DFT results

* C_O close to the interface of the a-SiO2/a-InGaZnO4 heterostructure, model no. 2, 6.6 Å into the a-InGaZnO4 from interface 1: r2SCAN meta-GGA (remark: one site in one model; one charge is only metastable; the glass itself may hold the carrier; includes a wider rearrangement of the stack; the same calculation in HSE06 missed its lab check) +2/+1 CTL referenced to the VBM of amorphous InGaZnO4 1.70 eV, 0/-1 CTL referenced to the VBM of amorphous InGaZnO4 1.61 eV